Simulation summary

* (021) Ti3S surface [Cmcm]: r2SCAN surface formation energy 1.91 J/m^2
* dolomite-type BaTi(BO3)2: r2SCAN ε_elec from r2SCAN 3.77
* Hf3ZrO8 [P-1], interstitial Al: r2SCAN, against HSE06's band edges ionisation energy of the defect's deepest level with respect to the closer band edge 1.24 eV
* ThNi2Si2 [I4/mmm]: r2SCAN mass density 8.54 g/cm³, energy above the convex hull of competing phases 14 meV/atom, E_coh per atom 5.77 eV atom⁻¹, Fermi-level density of states 0.51 per eV per atom; vs expt.: density 8.49 g/cm³ (ThCr2Si2 type, X-ray density, X-ray diffraction)